Computed values

Q: What does rVV10 give for C₄F₆ in R3̄m, rhombohedral (at a pressure of 4.5 GPa) (remark: doubtful)?
A: The electron effective mass is 3.20 m_0.

Q: What does r2SCAN+D3(BJ) give for C8H7BrO2Ru in P-1?
A: The formation energy from the elements is -0.30 eV atom⁻¹.

Task: estimate the HSE06+D3 result for C6FI2N3O6 in C2 (-2% uniaxial strain along [001]).
Answer: computed VBM–CBM gap 3.10 eV

Task: estimate the DFT-r2SCAN result for Zr₃GeP in Cm, monoclinic (Cm configuration, 50% heteroatomic pairs).
Answer: DOS within ~0.4 eV of EF 0.576 states/eV per atom and total energy with respect to the Cmcm-ordered phase 109.3 meV/atom

Q: What does DFT-r2SCAN give for AgCu₂GaS₄ in Pmn2₁, orthorhombic?
A: The cell volume per atom is 19.2 Å3/atom.

Task: estimate the DFT-PBEsol result for ScTaRu in Pmmm, orthorhombic.
Answer: formation energy from the elements -0.29 eV atom⁻¹

Q: What does DFT-r2SCAN give for Sc₂AuIn₈ in P4/mmm, tetragonal?
A: The formation energy from the elements is -0.32 eV atom⁻¹.

Q: What does M08-HX give for SrIn₂O₄ in R3̄m, rhombohedral?
A: The computed VBM–CBM gap is 4.88 eV.
Experiment gives SrIn2O4 (tunnel structure, Pnma) a band gap of 3.6 eV.